DFT results

## Ga3As2Sb(11-20) slab (P3m1, No. 156), 4.2 Å slab
DFT (PBE) results
surface energy per unit area: 0.38 J m-2

## AlCl3 (C2/m), sheet, 4 layers
r²SCAN+D4 results
IP: 8.15 eV

## γ-lithium aluminate(001) slab, 7.8 Å slab
RPBE results
IP: 6.19 eV

## InKS2(11-20) slab (R-3m, No. 166), 7.9 Å slab
PBE+D3(BJ) results
CBM depth below vacuum: 2.75 eV